Calculations on Pt2BiTe3 (P-3m1, trigonal) with r²SCAN+rVV10 yield an E_form of -0.4 eV/atom.
Calculations on WCs3F7 (P4/mbm, tetragonal) with r²SCAN+U yield an E_form of -3.0 eV/atom.
Calculations on Ru2CaB6 (Immm, orthorhombic) with r²SCAN yield an E_form of -0.3 eV/atom.
With r²SCAN, we obtain for ZrHf3BN3 (Pm-3m, cubic) an E_form of -1.7 eV/atom.
Calculations on CaMn(SeO4)2 (R-3) with r²SCAN+U yield an E_form of -1.5 eV/atom.
Calculations on InV4Se8 (R-3m) with r²SCAN yield an E_form of -0.8 eV/atom.
Calculations on In6GeBr8 (R-3, rhombohedral) with r²SCAN+rVV10 yield an E_form of -0.7 eV/atom.
With r²SCAN+rVV10, we obtain for C10H9NO3S (P-1, triclinic) an E_form of -0.2 eV/atom.
With r²SCAN+U+rVV10, we obtain for CrMnK2Cl6 (I4/m, tetragonal) an E_form of -1.8 eV/atom.
Calculations on Au8Cu2V (C2/m, monoclinic) with r²SCAN yield an E_form of 0.0 eV/atom.
With r²SCAN, we obtain for Zn4Ir (I4/m, tetragonal) an E_form of -0.2 eV/atom.
With r²SCAN, we obtain for Fe8As (I4/mmm, tetragonal) an E_form of 0.0 eV/atom.
With r²SCAN, we obtain for Sn2Rh2Ca (P4/nmm, tetragonal) an E_form of -0.7 eV/atom.
Calculations on NpIn2Cl6 (P4_2/mnm, tetragonal) with r²SCAN+rVV10 yield an E_form of -1.6 eV/atom.
Calculations on Zn2Ni8As (Immm, orthorhombic) with r²SCAN yield an E_form of -0.1 eV/atom.
Calculations on Np4CaO12 (C2/m, monoclinic) with r²SCAN yield an E_form of -3.1 eV/atom.